1. NiPbC in F-43m, #216: r2SCAN electronic density of states near the Fermi level (within about 0.2 eV) 0.522 states/eV per atom, avg. Fermi velocity vF 5.585 10⁵ m/s